Simulation summary

β-Si$_3$N$_4$ (space group #176), N vacancy complexed with Mg on the Si site, defect charge -1, Cs point symmetry by PBEsol at r²SCAN's lattice -> mean separation of the defect's magnesium atom from 3 neighbouring nitrogen atoms 1.945 angstrom